formula; system; functional; ¹⁷O isotropic hyperfine coupling constant [MHz]; electron–nuclear dipolar coupling constant T for ¹⁷O (A∥ = A_iso + 2T) [MHz]; ¹⁷O quadrupole coupling constant [MHz]; atomic spin population (Voronoi partitioning) [electrons]
monoclinic hafnium oxide; Nb–Sn complex (NbHf–SnHf), charge -2, spin 1/2, about C1 symmetry, nucleus: O with 1 Hf at 2.01 Å, 1 Nb at 2.02 Å and 1 Sn at 2.25 Å, 2.02 Å from the atom with the most spin; DD-PBE0 on HSE06 geometries; 4.24; -5.01; 1.97; 0.041